{"compound": "YLuNi2In4 intermetallic", "space_group": "Amm2", "method": "SOGGA", "near-Fermi-level density of states (DOS, window half-width ≈ 0.4 eV) [states/eV per atom]": 0.449, "energy of mixing ΔE_mix (reference states: YNiIn2 and LuNiIn2, both in space group Cmcm) [meV per atom]": 0.139}
{"compound": "Co2Pd3Ni2 intermetallic", "space_group": "R3m", "system": "Cu_Co (next to 6 Co and 6 Pd), 25% Cu-doped", "method": "r²SCAN", "near-Fermi-level density of states (DOS, window half-width ≈ 0.4 eV) [states/eV per atom]": 0.980, "spin polarisation in the vicinity of the Fermi level [%]": -63.79, "net spin magnetic moment per cell [μ_B]": 10.06, "largest atomic spin magnetic moment [μ_B]": 2.108}
{"compound": "Y4Rh3Pd intermetallic", "space_group": "P4/mmm", "method": "BEEF-vdW", "near-Fermi-level density of states (DOS, window half-width ≈ 0.4 eV) [states/eV per atom]": 0.546}
{"compound": "Sc5Sn3 intermetallic", "space_group": "P6_3/mcm", "system": "neutral H_i, 32-atom host supercell", "method": "DFT-LDA", "near-Fermi-level density of states (DOS, window half-width ≈ 0.4 eV) [states/eV per atom]": 0.753}